Calculated properties

With HSE06//r²SCAN+rVV10, we obtain for the removal of one surface atom as ZnF2(g) on initially bare a-InGaZnO4 after replacement of 6.0 O/nm² with F (2 F per O replaced) (1.16 nm² surface cell) (remark: not checked against measurements; an upper bound; one patch of a glass that a learned potential made) a removal energy at the easiest site found, with any ligands taken from the surface of 2.82 eV.